Simulation summary

BaSr₃Zn₂As₂Sb₂ [Pm] by GW (G0W0@r2SCAN) → calculated band gap 1.0 eV
Ra₂ZrTiO₆ [Fm-3m] by PBEsol → mean electronic relative permittivity 5.794, long-wavelength refractive index (mean over directions) 2.407, birefringence (extraordinary less ordinary index) 0.000
BaAlGaSe₄ [Ama2], +3% strain along the [001] axis, no transverse cell relaxation by r2SCAN → static dielectric constant 9
Ti₂RuSi₂ [Immm], -0.8% (001) biaxial strain by PET-OMat-S (machine-learned potential) → volume 15 Å³ per atom
Zn6S2Se3Te [P3m1] by PBEsol (remark: doubtful: the gap is so narrow that the bands may be inverted) → hole mass (harmonic mean over directions) 0.274 m_e
ZrV2NbN4 [P4/mmm] by HSE06 (remark: not the ground state) → density of states within about 0.2 eV of the Fermi level 0.298 states/eV per atom, spin polarisation near the Fermi level 31.83 %, largest spin moment on one atom 1.869 μB
Li2PbI4 [C2/m] by r2SCAN → lattice constant a 14.99 Å, lattice constant b 4.717 Å, lattice constant c 7.803 Å, density 4.505 g/cm³, mean distance to the nearest neighbour 2.825 Å, β of the conventional cell 103.2 °
Mo₂SSe₂Te [R3m], +2.4% (0001) biaxial strain by MACE-MPA-0+D3(BJ) (machine-learned potential) → energy relative to the unstrained cell 12.77 meV/atom, mean in-plane stress, positive in tension 4.149 GPa
HfCuRhIn [F-43m] by LDA (remark: without LO-TO splitting) → highest zone-center phonon frequency 177 cm⁻¹
GaAl₂BN₄ [I-42m], at 6 gigapascals by LC-ωPBE → calculated band gap 9.5 eV
ilmenite-type ZnSnO3 [R-3], +3.6% uniaxial strain along [0001] by r2SCAN+rVV10 → volume 12 Å³ per atom
AgTlGeBr₆ [P312] by BLYP (remark: doubtful: the gap is so narrow that the bands may be crossed or inverted) → calculated band gap 0.1 eV
Ta2Al5Co [Cmmm] by LAK (remark: not the ground state) → net magnetic moment 0.4 μB per atom
NbNi₂In [Fm-3m] by SOGGA → formation energy -0.2 eV per atom
SnCo₃Ge₂ [P6/mmm] by r2SCAN → volume 14 Å³ per atom
CuGeP₂ [I-42d] by HSE06 → lowest optical phonon at the zone centre (negative if imaginary) 98.50 cm⁻¹
RbAs [Cmcm] by HSE06 → density of states within about 0.2 eV of the Fermi level 0.379 states/eV per atom, mean Fermi velocity 4.856 10⁵ m/s
InGa₃Sb₂ [P-3m1] by SevenNet-l3i5 (machine-learned potential) → volume 25 Å³ per atom
NbS₂IBr [P-1] by r2SCAN+D3(BJ) (remark: without LO-TO splitting) → highest zone-center phonon frequency 593 cm⁻¹
β-indium(II) selenide, under uniaxial strain of +2% in the [1-100] direction by HSE06+D3 → mean transverse strain -0.586 %
Mg₃Cu₃In [R-3m] by r2SCAN+SOC (remark: doubtful) → density of states within about 0.2 eV of the Fermi level 0.308 states/eV per atom
Na3Ag3Sb2 [R-3m] by vdW-DF2 → mean electron effective mass 0.26 electron masses
MgTiRhIn [F-43m] by PET-OMAD-S (machine-learned potential) → volume 16 Å³ per atom
InAlSi₂ [P4/mmm] by r2SCAN → density 4.411 g/cm³, mean distance to the nearest neighbour 2.653 Å, lattice constant a 3.440 Å, lattice constant c 6.298 Å, mean distance from the Si site to its 13 nearest neighbours 3.036 Å